Calculations on TlAgSO4 (P63) with r²SCAN yield a V$_{zz}$(Tl) of -5.88 ×10²¹ V/m², an asymmetry parameter of the electric field gradient at Tl of 0.00, a V$_{zz}$(Ag) of 9.53 ×10²¹ V/m², an asymmetry parameter of the electric field gradient at Ag of 0.00, a V$_{zz}$(S) of -0.55 ×10²¹ V/m² and an asymmetry parameter of the electric field gradient at S of 0.00.
Calculations on CaPtO3 (P6322) with r²SCAN yield an avg. Bader charge (Ca) of 1.64 e, an avg. Bader charge (Pt) of 1.48 e and an avg. Bader charge (O) of -1.04 e.
Calculations on Rb2NaAlAs2 (Ibam) with r2SCAN+rVV10 yield an electron band mass of 0.18 m_e.
With r²SCAN, we obtain for Sc2Mg3Cu4 (P-3m1) an interband ε$_2$ at 3 eV of 9.1 and an interband ε$_2$ at 5 eV of 8.1.